Computed values

Crystal  Symmetry  Method  Formation energy [eV/atom]
1T-NbSe2  -  r2SCAN+D3(BJ)  -1.0
hexagonal CsAcS2  P63/mmc  HSE06 hybrid DFT  -2.1
Pb2HfNbO6  P4/mmm  SevenNet-0 (machine-learned potential)  -2.3
orthorhombic Na4C4P3N  Pmm2  r2SCAN meta-GGA  0.3